First-principles data

1. Pb₂As₂S₃Po₂ (P-3m1, trigonal): rVV10 formation energy -0.31 eV per atom
2. Zn₂Pb₃Te₅ (R-3m, rhombohedral): optPBE-vdW (remark: doubtful: it includes the strain energy of another functional's geometry) formation energy -0.29 eV per atom
3. Zr₄Se₂TeS₅ (Cm, monoclinic): optB88-vdW formation energy -1.63 eV per atom
4. MoNbBa₂O₆ (Fm-3m, cubic): AM05 (remark: not the ground state; doubtful: it includes the strain energy of another functional's geometry) formation energy -2.78 eV per atom